{"formula": "SnSb2Te4 on PtTe2", "xc": "r²SCAN+rVV10 with HSE06 band edges", "conduction band offset of SnSb2Te4 with respect to PtTe2 [eV]": -0.466}